DFT results

PdNi3Ge2Si2 (Pm), +2.4% biaxial strain parallel to (100), zero out-of-plane strain | PBE+rVV10L (remark: doubtful) | strain energy: 14.77 meV/atom
LiMnS2 (C2/m) | MACE-MPA-0 (machine-learned potential) (remark: not the ground state; doubtful) | compression modulus: 41 GPa
Mn2AsCl (P-6m2) | HSE06 | calculated bandgap energy: 1.5 eV
β-tridymite SiO2 (P63/mmc), under uniaxial strain of +1.6% in the [0001] direction, other dimensions fixed | non-SCC DFTB (tight binding) | lowest Γ-point phonon frequency excluding acoustic modes (imaginary reported as negative): -82.32 cm-1